Relaxed structures from a DFT study of Ti on Cd's site in Mg3CdTe4 (P-43m)

They can include metastable forms and reference structures, such as a clean host or a free molecule. Learned potentials proposed many of the starting structures, and made any amorphous part.

A periodic cell (Cd5Mg18Te24Ti, charge +2), relaxed in HSE06:
48
Lattice="6.4584 -6.4584 6.4584 6.4584 -6.4584 -6.4584 6.4584 12.9167 0" pbc="T T T"
Te 7.968 -4.943 -4.944
Te 11.401 4.947 -4.947
Te 11.272 -1.663 -4.823
Te 8.102 1.662 -4.82
Mg 9.689 0 -3.253
Mg 9.731 -6.514 -3.206
Mg 6.397 -3.184 -3.206
Mg 12.975 3.187 -3.209
Mg 9.643 6.516 -3.208
Te 11.253 -4.813 -1.658
Te 8.107 -1.661 -1.669
Te 11.27 1.662 -1.669
Te 8.121 4.812 -1.662
Te 8.1 -8.099 -1.639
Te 14.522 -1.609 -1.614
Te 4.849 1.607 -1.612
Te 11.273 8.1 -1.635
Te 11.396 -11.393 -1.511
Te 7.964 11.4 -1.506
Mg 16.099 -3.261 -0.069
Mg 3.27 3.259 -0.068
Ti 12.911 -12.911 0.002
Cd 6.458 -6.458 0
Cd 12.904 -6.396 0
Mg 9.694 -3.218 0.004
Cd 6.517 -0.021 -0.002
Cd 12.858 0.02 -0.001
Mg 9.68 3.218 0.001
Cd 6.472 6.393 -0.004
Mg 9.652 -9.647 0.065
Mg 9.717 9.651 0.062
Te 11.266 -8.06 1.641
Te 8.082 -4.829 1.624
Te 4.844 -1.653 1.639
Te 11.27 -1.626 1.643
Te 8.103 1.627 1.642
Te 14.524 1.655 1.641
Te 11.288 4.831 1.622
Te 8.103 8.065 1.636
Mg 9.707 -6.385 3.217
Mg 6.535 -3.194 3.213
Mg 12.903 -3.222 3.224
Mg 9.685 -0.001 3.239
Mg 6.466 3.22 3.224
Mg 12.831 3.195 3.215
Mg 9.66 6.385 3.211
Te 8.071 -1.612 4.859
Te 11.299 1.61 4.861

A periodic cell (Cd5Mg18Te24Ti, charge +1, net moment 1 μB), relaxed in HSE06:
48
Lattice="6.4584 -6.4584 6.4584 6.4584 -6.4584 -6.4584 6.4584 12.9167 0" pbc="T T T"
Te 8.02 -4.898 -4.861
Te 11.349 4.901 -4.862
Te 11.273 -1.654 -4.826
Te 8.098 1.654 -4.825
Mg 9.712 -6.491 -3.22
Mg 6.424 -3.204 -3.222
Mg 9.687 0.001 -3.246
Mg 12.946 3.206 -3.225
Mg 9.66 6.494 -3.22
Te 8.099 -1.648 -1.656
Te 11.276 1.648 -1.655
Te 4.815 -4.815 -1.633
Te 11.264 -4.82 -1.647
Te 14.532 -1.624 -1.621
Te 4.84 1.623 -1.619
Te 8.11 4.818 -1.65
Te 14.556 4.816 -1.637
Ti 12.911 -12.912 0.003
Mg 9.675 -9.675 0.029
Cd 6.458 -6.459 -0.001
Cd 12.906 -6.423 0
Mg 9.688 -3.222 0
Mg 16.132 -3.233 -0.028
Cd 6.49 -0.016 -0.002
Cd 12.885 0.014 -0.001
Mg 3.239 3.233 -0.028
Mg 9.685 3.222 -0.001
Cd 6.468 6.42 -0.002
Mg 9.693 9.679 0.026
Te 11.269 -8.072 1.636
Te 8.086 -4.826 1.629
Te 4.838 -1.649 1.636
Te 11.274 -1.627 1.636
Te 8.098 1.628 1.636
Te 14.531 1.652 1.638
Te 11.284 4.827 1.628
Te 8.1 8.075 1.632
Mg 9.698 -6.417 3.227
Mg 6.498 -3.213 3.227
Mg 12.909 -3.222 3.226
Mg 9.685 0 3.237
Mg 6.461 3.221 3.226
Mg 12.87 3.215 3.23
Mg 9.671 6.419 3.223
Te 8.082 -1.621 4.847
Te 11.289 1.62 4.849
Te 8.019 -8.019 4.869
Te 11.345 8.025 4.866

A periodic cell (Cd5Mg18Te24Ti, net moment 2 μB), relaxed in HSE06:
48
Lattice="6.4584 -6.4584 6.4584 6.4584 -6.4584 -6.4584 6.4584 12.9167 0" pbc="T T T"
Te 8.077 -4.837 -4.837
Te 11.283 -1.635 -4.824
Te 8.089 1.636 -4.822
Te 11.294 4.839 -4.839
Mg 9.685 -6.455 -3.226
Mg 6.462 -3.224 -3.229
Mg 12.913 -3.23 -3.228
Mg 9.689 0.003 -3.233
Mg 6.455 3.23 -3.228
Mg 12.911 3.226 -3.231
Mg 9.689 6.457 -3.228
Te 4.826 -4.822 -1.635
Te 11.277 -4.821 -1.632
Te 8.097 -1.631 -1.636
Te 14.549 -1.636 -1.634
Te 4.82 1.635 -1.634
Te 11.281 1.634 -1.632
Te 17.747 1.625 -1.621
Te 8.097 4.82 -1.637
Te 14.546 4.823 -1.637
Mg 9.683 -9.683 -0.001
Cd 6.457 -6.458 0.001
Cd 12.913 -6.457 0
Mg 3.23 -3.231 -0.003
Mg 9.686 -3.227 0.004
Mg 16.142 -3.23 0.003
Cd 6.456 -0.001 -0.003
Cd 12.92 0.002 0.001
Mg 3.228 3.23 0.003
Mg 9.686 3.228 0.002
Cd 6.462 6.454 -0.004
Te 11.278 -8.09 1.637
Te 8.088 -4.822 1.635
Te 4.82 -1.632 1.635
Te 11.283 -1.632 1.635
Te 8.088 1.634 1.634
Te 14.552 1.636 1.638
Te 11.28 4.825 1.634
Te 8.092 8.091 1.633
Mg 9.681 -6.46 3.23
Mg 6.452 -3.226 3.23
Mg 9.684 0 3.228
Mg 12.912 3.226 3.23
Mg 9.685 6.46 3.229
Te 8.09 -1.633 4.827
Te 11.279 1.63 4.827
Te 14.534 4.836 4.837
Ti 6.455 -6.456 6.455

A periodic cell (Cd5Mg18Te24Ti, charge -2, net moment 2 μB), relaxed in HSE06:
48
Lattice="6.4584 -6.4584 6.4584 6.4584 -6.4584 -6.4584 6.4584 12.9167 0" pbc="T T T"
Te 7.893 -5.026 -5.046
Te 11.215 -1.709 -4.854
Te 11.286 4.841 -4.598
Mg 6.465 -3.313 -3.36
Mg 9.581 -6.463 -3.349
Mg 9.616 0.024 -3.346
Mg 12.848 -3.278 -3.244
Mg 12.968 3.11 -3.237
Mg 9.576 6.544 -3.233
Te 11.21 -4.905 -1.681
Te 4.813 -4.782 -1.66
Te 8.072 -1.683 -1.724
Te 11.25 1.55 -1.669
Te 4.862 1.667 -1.665
Te 8.032 4.818 -1.661
Te 14.564 4.8 -1.663
Te 11.233 -11.074 -1.585
Te 14.353 -1.654 -1.612
Te 1.846 -1.649 -1.588
Mg 16.714 -2.661 -0.476
Mg 9.664 -3.257 -0.051
Cd 6.458 -0.042 -0.067
Mg 9.649 3.188 -0.106
Cd 12.901 6.449 -0.101
Cd 12.987 -6.371 0.029
Mg 3.145 3.13 -0.001
Cd 12.943 0.091 0.099
Mg 16.032 3.243 0.126
Cd 6.528 6.444 0.126
Mg 9.66 9.562 0.116
Te 11.249 4.8 1.445
Te 14.685 -4.692 1.474
Te 11.312 -8.049 1.604
Te 8.064 -4.845 1.619
Te 11.251 -1.677 1.595
Te 4.833 -1.634 1.612
Te 8.078 1.603 1.607
Te 14.376 1.791 1.799
Te 8.225 7.91 1.806
Mg 12.98 -3.271 3.116
Mg 9.734 -6.44 3.218
Mg 6.458 -3.202 3.229
Mg 9.693 -0.041 3.212
Mg 12.446 3.776 3.775
Mg 10.207 5.987 3.77
Te 8.09 -1.637 4.827
Te 11.305 1.449 4.858
Ti 12.553 6.106 6.103

A periodic cell (Cd5Mg18Te24Ti, charge -4), relaxed in HSE06 with forces of up to 0.10 eV/Å left:
48
Lattice="6.4584 -6.4584 6.4584 6.4584 -6.4584 -6.4584 6.4584 12.9167 0" pbc="T T T"
Te 7.879 -5.049 -5.054
Te 11.334 4.912 -4.534
Mg 9.544 -6.478 -3.352
Mg 6.469 -3.344 -3.373
Mg 9.626 0.006 -3.351
Mg 12.808 -3.282 -3.269
Mg 12.969 3.145 -3.245
Mg 9.601 6.571 -3.235
Te 11.197 -4.932 -1.696
Te 8.072 -1.698 -1.732
Te 14.344 -1.73 -1.661
Te 11.27 1.518 -1.691
Te 4.877 1.703 -1.676
Te 8.017 4.852 -1.671
Te 4.807 -4.744 -1.628
Te 14.573 4.796 -1.621
Te 11.288 -11.028 -1.502
Te 1.897 -1.548 -1.501
Mg 16.848 -2.562 -0.484
Mg 9.648 3.182 -0.176
Mg 9.644 -3.3 -0.059
Cd 6.441 -0.044 -0.072
Cd 12.834 6.404 -0.082
Cd 13.002 -6.382 0.028
Mg 3.112 3.104 0.004
Cd 13.022 0.045 0.052
Cd 6.488 6.529 0.092
Mg 9.639 9.614 0.137
Mg 16.059 3.235 0.152
Te 11.196 4.74 1.416
Te 14.687 -4.696 1.494
Te 11.248 -1.71 1.544
Te 11.328 -8.025 1.636
Te 8.045 -4.862 1.62
Te 8.073 1.603 1.578
Te 4.732 4.741 1.567
Te 4.858 -1.627 1.655
Te 14.374 1.785 1.794
Te 8.216 7.931 1.808
Mg 12.99 -3.238 3.108
Mg 9.726 -6.43 3.244
Mg 9.696 -0.078 3.171
Mg 6.45 -3.235 3.265
Mg 12.444 3.911 3.903
Mg 10.348 5.959 3.898
Te 8.1 -1.64 4.812
Te 11.254 1.429 4.782
Ti 12.368 5.936 5.95

A periodic cell (Cd5Mg18Te24Ti, charge -4, net moment 4 μB), relaxed in HSE06 with forces of up to 0.11 eV/Å left:
48
Lattice="6.4584 -6.4584 6.4584 6.4584 -6.4584 -6.4584 6.4584 12.9167 0" pbc="T T T"
Te 7.857 -5.118 -5.104
Te 11.239 4.83 -4.542
Mg 6.496 -3.387 -3.425
Mg 9.545 -6.458 -3.348
Mg 9.628 -0.002 -3.345
Mg 12.855 -3.25 -3.219
Mg 12.953 3.141 -3.229
Mg 9.59 6.565 -3.222
Te 8.138 -1.804 -1.859
Te 11.231 -4.923 -1.68
Te 4.8 -4.744 -1.654
Te 1.896 -1.624 -1.661
Te 11.238 1.559 -1.66
Te 4.794 1.755 -1.729
Te 8.041 4.822 -1.655
Te 14.341 -1.636 -1.588
Te 14.554 4.81 -1.633
Te 11.303 -11.097 -1.536
Mg 16.73 -2.676 -0.465
Mg 9.673 -3.259 -0.087
Cd 6.519 -0.024 -0.101
Mg 9.657 3.207 -0.073
Cd 12.877 6.471 -0.095
Cd 12.993 -6.392 0.029
Mg 3.084 3.096 0.003
Cd 12.958 0.114 0.11
Mg 16.08 3.218 0.088
Cd 6.533 6.433 0.146
Mg 9.631 9.629 0.114
Te 14.669 -4.7 1.499
Te 11.248 4.825 1.46
Te 11.325 -8.054 1.603
Te 8.057 -4.801 1.593
Te 11.241 -1.657 1.574
Te 4.746 4.725 1.589
Te 4.777 -1.63 1.651
Te 8.15 1.705 1.719
Te 14.399 1.815 1.797
Te 8.207 7.947 1.803
Mg 12.953 -3.242 3.12
Mg 9.743 -6.393 3.183
Mg 6.4 -3.202 3.23
Mg 9.693 -0.033 3.225
Mg 12.437 3.787 3.821
Mg 10.279 5.949 3.869
Te 8.074 -1.636 4.816
Te 11.317 1.408 4.869
Ti 12.497 5.921 6.046

A periodic cell (Cd5Mg18Te24Ti, charge -3, net moment 3 μB), relaxed in HSE06 with forces of up to 0.14 eV/Å left:
48
Lattice="6.4584 -6.4584 6.4584 6.4584 -6.4584 -6.4584 6.4584 12.9167 0" pbc="T T T"
Te 7.857 -5.056 -5.073
Te 11.2 -1.718 -4.854
Te 11.308 4.867 -4.567
Mg 9.549 -6.453 -3.372
Mg 6.469 -3.338 -3.382
Mg 9.615 0.025 -3.342
Mg 12.839 -3.271 -3.235
Mg 12.953 3.13 -3.245
Mg 9.6 6.532 -3.243
Te 8.116 -8.117 -1.657
Te 11.202 -4.912 -1.686
Te 4.811 -4.767 -1.651
Te 8.065 -1.684 -1.726
Te 11.252 1.534 -1.662
Te 4.86 1.683 -1.657
Te 8.021 4.827 -1.651
Te 11.24 -11.041 -1.569
Te 1.9 -1.661 -1.606
Te 14.356 -1.67 -1.611
Mg 16.777 -2.609 -0.467
Mg 9.657 -3.263 -0.053
Cd 6.457 -0.036 -0.066
Mg 9.656 3.195 -0.119
Cd 12.889 6.439 -0.125
Cd 12.985 -6.375 0.03
Mg 3.111 3.105 0.023
Cd 12.964 0.08 0.098
Mg 16.052 3.233 0.123
Cd 6.519 6.456 0.133
Mg 9.652 9.582 0.123
Te 11.246 4.796 1.429
Te 14.673 -4.693 1.484
Te 11.319 -8.041 1.61
Te 8.059 -4.844 1.614
Te 11.242 -1.68 1.593
Te 4.839 -1.618 1.617
Te 8.079 1.61 1.608
Te 14.382 1.784 1.8
Te 8.221 7.915 1.813
Mg 12.977 -3.26 3.127
Mg 9.736 -6.436 3.224
Mg 6.441 -3.209 3.239
Mg 9.693 -0.042 3.222
Mg 12.45 3.805 3.803
Mg 10.261 5.984 3.811
Te 8.09 -1.64 4.827
Te 11.292 1.441 4.863
Ti 12.512 6.024 5.994

A periodic cell (Cd5Mg18Te24Ti, charge -1, net moment 3 μB), relaxed in HSE06:
48
Lattice="6.4584 -6.4584 6.4584 6.4584 -6.4584 -6.4584 6.4584 12.9167 0" pbc="T T T"
Te 8.06 -4.834 -4.83
Te 11.286 -1.629 -4.82
Te 8.087 1.63 -4.819
Te 11.312 4.839 -4.829
Mg 9.645 -6.44 -3.263
Mg 12.915 3.262 -3.251
Mg 9.725 6.442 -3.258
Mg 6.46 -3.257 -3.246
Mg 12.908 -3.231 -3.219
Mg 9.69 0.003 -3.222
Mg 6.459 3.228 -3.219
Te 11.267 -11.265 -1.644
Te 8.102 -8.095 -1.622
Te 11.279 -4.84 -1.633
Te 8.087 -1.633 -1.635
Te 14.557 -1.644 -1.631
Te 4.813 1.641 -1.629
Te 11.294 1.635 -1.633
Te 8.093 4.835 -1.636
Te 11.272 8.098 -1.619
Cd 12.914 -6.472 0.003
Mg 3.207 -3.204 -0.004
Mg 9.681 -3.239 -0.004
Cd 6.454 0 -0.002
Cd 12.921 -0.006 0.001
Mg 3.204 3.204 0.048
Mg 9.692 3.237 -0.005
Mg 16.158 3.21 -0.001
Cd 6.462 6.469 0
Cd 12.915 6.457 -0.014
Mg 16.169 -3.2 0.05
Te 11.283 -8.094 1.637
Te 8.092 -4.821 1.642
Te 4.821 -1.619 1.63
Te 11.276 -1.64 1.639
Te 8.094 1.64 1.636
Te 14.549 1.621 1.633
Te 11.276 4.824 1.642
Te 8.088 8.094 1.634
Mg 9.678 -6.48 3.238
Mg 6.436 -3.227 3.23
Mg 9.685 0.001 3.239
Mg 12.931 3.231 3.231
Mg 9.688 6.48 3.239
Te 8.1 -1.645 4.827
Te 11.272 1.644 4.83
Te 14.556 4.81 4.814
Ti 6.454 -6.454 6.4

A periodic cell (Cd5Mg18Te24Ti, charge -4, net moment 2 μB), relaxed in HSE06:
48
Lattice="6.4584 -6.4584 6.4584 6.4584 -6.4584 -6.4584 6.4584 12.9167 0" pbc="T T T"
Te 8.013 -4.826 -4.822
Te 11.223 -1.708 -4.763
Te 8.141 1.744 -4.768
Te 11.344 4.853 -4.812
Mg 9.662 -6.407 -3.254
Mg 9.718 6.443 -3.261
Mg 6.419 -3.225 -3.245
Mg 12.917 -3.218 -3.189
Mg 9.676 0.017 -3.245
Mg 6.44 3.234 -3.194
Mg 12.928 3.226 -3.244
Te 8.165 -8.16 -1.687
Te 4.753 -4.751 -1.661
Te 11.278 -4.814 -1.65
Te 8.106 -1.65 -1.675
Te 14.612 -1.63 -1.651
Te 11.275 1.645 -1.657
Te 8.101 4.814 -1.665
Te 4.779 1.633 -1.635
Cd 12.91 6.438 -0.121
Mg 9.732 -9.717 0.024
Mg 9.68 -3.243 -0.024
Mg 16.222 -3.17 0.023
Cd 12.902 -0.051 -0.007
Cd 6.487 0.021 -0.001
Mg 3.177 3.19 0.027
Mg 9.688 3.243 -0.025
Mg 9.642 9.715 0.019
Cd 12.963 -6.524 0.066
Cd 6.448 6.481 0.062
Te 8.075 -4.817 1.598
Te 4.79 -1.611 1.633
Te 14.549 1.624 1.629
Te 11.281 4.813 1.606
Te 11.245 -1.673 1.656
Te 8.115 1.688 1.664
Te 8.18 8.098 1.739
Te 11.174 -8.099 1.753
Mg 6.463 -3.215 3.176
Mg 9.684 0.004 3.214
Mg 12.855 3.199 3.188
Mg 9.58 -6.453 3.29
Mg 9.819 6.476 3.3
Te 8.148 -1.696 4.743
Te 4.899 -4.757 4.848
Te 11.239 1.653 4.786
Te 14.462 4.749 4.81
Ti 6.482 -6.477 6.412

A periodic cell (Cd5Mg18Te24Ti, charge +2), relaxed in DD-RSH-CAM with forces of up to 0.16 eV/Å left:
48
Lattice="6.4584 -6.4584 6.4584 6.4584 -6.4584 -6.4584 6.4584 12.9167 0" pbc="T T T"
Te 7.96 -4.951 -4.951
Te 11.408 4.955 -4.954
Te 11.265 -1.669 -4.821
Te 8.109 1.669 -4.818
Mg 9.689 0 -3.253
Mg 9.729 -6.514 -3.21
Mg 6.396 -3.187 -3.209
Mg 12.976 3.191 -3.212
Mg 9.645 6.517 -3.211
Te 11.248 -4.811 -1.664
Te 8.109 -1.668 -1.675
Te 11.268 1.668 -1.675
Te 8.127 4.809 -1.668
Te 8.108 -8.106 -1.641
Te 14.526 -1.614 -1.618
Te 4.846 1.613 -1.615
Te 11.264 8.108 -1.638
Te 11.402 -11.401 -1.503
Te 7.959 11.408 -1.499
Mg 16.103 -3.258 -0.07
Mg 3.266 3.256 -0.068
Ti 12.911 -12.911 0.002
Cd 6.458 -6.458 -0.002
Cd 12.904 -6.397 0.001
Mg 9.693 -3.219 0.003
Cd 6.517 -0.022 -0.002
Cd 12.859 0.02 -0.001
Mg 9.68 3.218 0.001
Cd 6.472 6.393 -0.004
Mg 9.655 -9.65 0.067
Mg 9.714 9.654 0.064
Te 11.259 -8.063 1.648
Te 8.086 -4.825 1.627
Te 4.841 -1.66 1.646
Te 11.266 -1.631 1.646
Te 8.106 1.632 1.645
Te 14.527 1.663 1.649
Te 11.284 4.827 1.626
Te 8.11 8.067 1.643
Mg 9.705 -6.382 3.219
Mg 6.536 -3.197 3.217
Mg 12.905 -3.222 3.224
Mg 9.685 0 3.239
Mg 6.465 3.22 3.223
Mg 12.83 3.198 3.218
Mg 9.662 6.383 3.215
Te 8.075 -1.616 4.855
Te 11.294 1.613 4.856

A periodic cell (Cd5Mg18Te24Ti, charge +1, net moment 1 μB), relaxed in DD-RSH-CAM:
48
Lattice="6.4584 -6.4584 6.4584 6.4584 -6.4584 -6.4584 6.4584 12.9167 0" pbc="T T T"
Te 8.033 -4.897 -4.852
Te 11.336 4.9 -4.853
Te 11.269 -1.658 -4.822
Te 8.102 1.658 -4.822
Mg 9.715 -6.493 -3.216
Mg 6.425 -3.205 -3.222
Mg 9.687 0.001 -3.246
Mg 12.945 3.207 -3.225
Mg 9.656 6.496 -3.216
Te 8.104 -1.652 -1.661
Te 11.272 1.652 -1.66
Te 8.112 4.813 -1.652
Te 4.81 -4.81 -1.636
Te 11.262 -4.814 -1.65
Te 14.535 -1.629 -1.625
Te 4.837 1.629 -1.623
Te 14.561 4.811 -1.64
Ti 12.911 -12.912 0.002
Mg 9.675 -9.674 0.03
Cd 6.458 -6.459 -0.002
Cd 12.907 -6.423 0
Mg 9.688 -3.222 0
Mg 16.132 -3.234 -0.027
Cd 6.491 -0.016 -0.002
Cd 12.885 0.014 -0.001
Mg 3.239 3.234 -0.027
Mg 9.685 3.222 -0.001
Cd 6.467 6.419 -0.002
Mg 9.693 9.678 0.027
Te 11.266 -8.077 1.64
Te 8.09 -4.821 1.632
Te 4.834 -1.654 1.641
Te 11.27 -1.632 1.64
Te 8.102 1.633 1.639
Te 14.535 1.657 1.643
Te 11.281 4.822 1.631
Te 8.103 8.08 1.637
Mg 9.701 -6.413 3.223
Mg 6.497 -3.214 3.228
Mg 12.909 -3.222 3.225
Mg 9.685 0.001 3.236
Mg 6.461 3.221 3.225
Mg 12.87 3.216 3.23
Mg 9.667 6.416 3.219
Te 8.086 -1.625 4.842
Te 11.285 1.623 4.844
Te 8.033 -8.021 4.86
Te 11.331 8.027 4.858

A periodic cell (Cd5Mg18Te24Ti, net moment 2 μB), relaxed in DD-RSH-CAM:
48
Lattice="6.4584 -6.4584 6.4584 6.4584 -6.4584 -6.4584 6.4584 12.9167 0" pbc="T T T"
Te 8.1 -4.813 -4.816
Te 11.281 -1.634 -4.819
Te 8.091 1.635 -4.818
Te 11.271 4.815 -4.817
Mg 9.689 -6.453 -3.224
Mg 6.461 -3.222 -3.225
Mg 12.914 -3.23 -3.23
Mg 9.688 0.002 -3.23
Mg 12.911 3.225 -3.227
Mg 9.683 6.456 -3.225
Te 8.092 -8.094 -1.641
Te 4.822 -4.821 -1.639
Te 11.279 -4.817 -1.633
Te 8.099 -1.634 -1.636
Te 14.553 -1.641 -1.639
Te 4.818 1.64 -1.637
Te 11.277 1.635 -1.634
Te 17.727 1.645 -1.643
Te 8.094 4.816 -1.637
Ti 12.914 -12.915 0.001
Mg 9.68 -9.681 -0.002
Cd 6.457 -6.459 0.001
Cd 12.916 -6.459 -0.002
Mg 3.232 -3.233 -0.003
Mg 9.686 -3.227 0.003
Mg 16.138 -3.235 0.004
Cd 6.457 0.001 -0.004
Cd 12.918 -0.002 -0.001
Mg 3.232 3.235 0.004
Mg 9.686 3.228 0.003
Cd 6.459 6.455 -0.005
Te 11.278 -8.095 1.636
Te 8.093 -4.817 1.64
Te 4.816 -1.633 1.635
Te 11.277 -1.635 1.639
Te 8.093 1.638 1.638
Te 14.554 1.637 1.638
Te 11.276 4.82 1.64
Te 8.091 8.097 1.634
Mg 9.688 -6.459 3.226
Mg 6.451 -3.222 3.226
Mg 12.913 -3.229 3.229
Mg 9.684 0.001 3.229
Mg 12.914 3.223 3.227
Mg 9.68 6.462 3.225
Te 8.095 -1.638 4.821
Te 11.274 1.636 4.823
Te 14.557 4.815 4.815

A periodic cell (Cd5Mg18Te24Ti, charge -1, net moment 3 μB), relaxed in DD-RSH-CAM:
48
Lattice="6.4584 -6.4584 6.4584 6.4584 -6.4584 -6.4584 6.4584 12.9167 0" pbc="T T T"
Te 8.072 -4.807 -4.82
Te 11.28 -1.637 -4.809
Te 8.093 1.639 -4.809
Te 11.296 4.814 -4.817
Mg 9.645 -6.452 -3.269
Mg 9.72 6.453 -3.259
Mg 6.442 -3.25 -3.241
Mg 12.907 -3.233 -3.218
Mg 9.69 0.004 -3.219
Mg 6.46 3.229 -3.218
Mg 12.935 3.259 -3.249
Te 8.116 -8.105 -1.621
Te 11.265 -4.836 -1.647
Te 8.092 -1.643 -1.646
Te 14.554 -1.643 -1.633
Te 4.816 1.639 -1.631
Te 11.292 1.647 -1.645
Te 8.104 4.828 -1.649
Te 11.257 8.11 -1.616
Cd 12.912 -6.462 0.003
Mg 3.196 -3.193 0.005
Mg 9.683 -3.235 -0.004
Mg 16.155 -3.209 0.038
Cd 6.464 -0.003 -0.001
Cd 12.911 -0.004 0.001
Mg 3.217 3.213 0.036
Mg 9.69 3.233 -0.006
Mg 16.166 3.201 0.005
Cd 6.465 6.459 0
Cd 12.915 6.455 -0.005
Te 11.279 -8.099 1.639
Te 8.103 -4.812 1.647
Te 4.818 -1.621 1.631
Te 11.271 -1.645 1.646
Te 8.098 1.645 1.644
Te 14.551 1.623 1.634
Te 11.262 4.816 1.648
Te 8.092 8.097 1.636
Mg 9.683 -6.474 3.23
Mg 6.445 -3.223 3.219
Mg 9.685 0.001 3.239
Mg 12.921 3.227 3.22
Mg 9.683 6.474 3.233
Te 4.824 -4.817 4.805
Te 8.101 -1.648 4.823
Te 11.27 1.647 4.827
Te 14.545 4.818 4.799
Ti 6.456 -6.458 6.436

A periodic cell (Cd5Mg18Te24Ti, charge -2, net moment 2 μB), relaxed in DD-RSH-CAM with forces of up to 0.15 eV/Å left:
48
Lattice="6.4584 -6.4584 6.4584 6.4584 -6.4584 -6.4584 6.4584 12.9167 0" pbc="T T T"
Te 7.918 -5.001 -5.021
Te 11.211 -1.714 -4.85
Te 11.268 4.823 -4.586
Mg 6.46 -3.306 -3.353
Mg 9.588 -6.468 -3.342
Mg 9.617 0.021 -3.345
Mg 12.847 -3.279 -3.246
Mg 12.965 3.108 -3.231
Mg 9.575 6.541 -3.228
Te 11.207 -4.898 -1.684
Te 4.809 -4.78 -1.664
Te 8.077 -1.686 -1.726
Te 11.244 1.551 -1.672
Te 4.86 1.669 -1.67
Te 8.033 4.812 -1.662
Te 14.566 4.797 -1.667
Te 11.216 -11.061 -1.604
Te 1.859 -1.663 -1.606
Te 14.349 -1.659 -1.616
Mg 16.708 -2.668 -0.481
Mg 9.664 -3.256 -0.051
Cd 6.459 -0.042 -0.067
Mg 9.648 3.188 -0.106
Cd 12.901 6.45 -0.101
Cd 12.987 -6.372 0.024
Mg 3.151 3.136 -0.007
Cd 12.938 0.089 0.098
Mg 16.032 3.248 0.124
Cd 6.526 6.439 0.125
Mg 9.664 9.562 0.114
Te 11.245 4.797 1.443
Te 14.681 -4.695 1.485
Te 11.31 -8.051 1.606
Te 8.069 -4.841 1.623
Te 11.245 -1.681 1.597
Te 4.83 -1.637 1.613
Te 8.081 1.607 1.61
Te 14.388 1.789 1.797
Te 8.223 7.921 1.803
Mg 12.977 -3.269 3.118
Mg 9.737 -6.439 3.215
Mg 6.457 -3.199 3.226
Mg 9.692 -0.042 3.211
Mg 12.441 3.771 3.771
Mg 10.201 5.982 3.765
Te 8.093 -1.641 4.821
Te 11.301 1.445 4.854
Ti 12.577 6.13 6.129

A periodic cell (Cd5Mg18Te24Ti, charge -4), relaxed in DD-RSH-CAM:
48
Lattice="6.4584 -6.4584 6.4584 6.4584 -6.4584 -6.4584 6.4584 12.9167 0" pbc="T T T"
Te 7.866 -5.084 -5.09
Te 11.301 4.89 -4.55
Mg 9.55 -6.478 -3.364
Mg 6.474 -3.358 -3.409
Mg 9.63 -0.001 -3.364
Mg 12.833 -3.272 -3.242
Mg 12.962 3.144 -3.242
Mg 9.589 6.571 -3.227
Te 8.088 -1.731 -1.791
Te 11.193 -4.918 -1.702
Te 4.792 -4.726 -1.655
Te 11.258 1.53 -1.693
Te 4.887 1.68 -1.678
Te 8.023 4.84 -1.674
Te 14.362 -1.702 -1.627
Te 14.571 4.797 -1.64
Te 11.271 -11.052 -1.517
Te 1.866 -1.572 -1.539
Mg 16.821 -2.602 -0.488
Mg 9.638 -3.286 -0.069
Cd 6.511 -0.063 -0.06
Mg 9.65 3.189 -0.147
Cd 12.849 6.441 -0.098
Cd 12.991 -6.366 0.031
Mg 3.122 3.082 -0.009
Cd 13 0.063 0.09
Mg 16.051 3.25 0.143
Cd 6.498 6.496 0.13
Mg 9.644 9.624 0.135
Te 11.218 4.767 1.431
Te 14.687 -4.688 1.498
Te 11.322 -8.031 1.631
Te 8.057 -4.842 1.629
Te 11.225 -1.707 1.564
Te 8.095 1.638 1.619
Te 4.729 4.709 1.582
Te 4.851 -1.63 1.659
Te 14.386 1.811 1.81
Te 8.229 7.951 1.822
Mg 12.973 -3.245 3.11
Mg 9.73 -6.429 3.24
Mg 9.689 -0.06 3.195
Mg 6.442 -3.225 3.264
Mg 12.438 3.863 3.861
Mg 10.303 5.968 3.855
Te 8.096 -1.644 4.824
Te 11.272 1.437 4.797
Ti 12.405 5.959 6.001

A periodic cell (Cd5Mg18Te24Ti, charge -4, net moment 4 μB), relaxed in DD-RSH-CAM:
48
Lattice="6.4584 -6.4584 6.4584 6.4584 -6.4584 -6.4584 6.4584 12.9167 0" pbc="T T T"
Te 7.882 -5.111 -5.071
Te 11.192 -1.677 -4.793
Te 11.303 4.854 -4.596
Mg 9.659 -6.52 -3.444
Mg 6.438 -3.463 -3.394
Mg 12.954 3.135 -3.252
Mg 9.505 -0.007 -3.21
Mg 9.567 6.477 -3.235
Mg 12.796 -3.226 -3.126
Te 8.097 -1.94 -1.782
Te 11.262 -10.985 -1.661
Te 8.146 -8.122 -1.693
Te 11.245 1.543 -1.669
Te 4.634 1.733 -1.71
Te 11.185 -4.949 -1.648
Te 1.867 -1.749 -1.568
Te 14.349 -1.61 -1.573
Te 7.981 4.801 -1.635
Te 11.215 8.097 -1.646
Mg 16.809 -2.523 -0.548
Cd 7 0.492 -0.545
Mg 9.527 3.067 -0.117
Cd 12.878 6.396 -0.142
Mg 9.647 -3.341 0.011
Cd 12.945 -6.424 0.058
Cd 12.901 0.086 0.131
Mg 3.083 3.144 0.098
Mg 16.054 3.199 0.078
Mg 3.333 -3.249 0.191
Cd 6.559 6.466 0.195
Te 5.036 -1.429 1.428
Te 11.204 4.738 1.367
Te 11.279 -8.114 1.645
Te 8.005 -4.896 1.638
Te 14.598 -4.752 1.563
Te 11.207 -1.684 1.631
Te 14.4 1.775 1.793
Te 8.283 7.963 1.829
Te 8.144 1.705 1.892
Mg 6.42 -3.085 3.138
Mg 9.656 -6.515 3.243
Mg 12.905 -3.328 3.202
Mg 9.726 -0.043 3.337
Mg 12.444 3.79 3.735
Mg 10.238 6.027 3.722
Te 8.075 -1.652 4.862
Te 11.332 1.469 4.934
Ti 12.474 6.052 5.923
